At the DFT (r2SCAN) level, Ga3Mg2Pt (space group P63/mmc) shows a ρλ along the worst axis of 18.0 ×10⁻¹⁶ Ω m². At the DFT (r2SCAN) level, Ga4GdNi (space group Cmcm) shows a ρλ along the worst axis of 33.5 ×10⁻¹⁶ Ω m². At the DFT (r2SCAN) level, Y3AuZn (space group Cmcm) shows a ρλ along the worst axis of 35.6 ×10⁻¹⁶ Ω m². According to DFT (r2SCAN), CuGa4RhSc2 (space group Amm2) has a ρλ along the worst axis of 23.7 ×10⁻¹⁶ Ω m².